HSE06 (partly with r2SCAN force constants) + T-matrix and Boltzmann transport gives Sc_Si in zinc-blende SiC (q = -1, n_def = 1 × 10²⁰ cm⁻³, no scattering by free carriers) (remark: the same calculation in r2SCAN missed its lab check on dopants that give free carriers; the defect's scattering is probably a little low; may not be converged in the phonon mesh; from a small supercell, whose images affect the defect strongly) a κ_L (300 K, defect IFC perturbation only) of 296 W/m-K.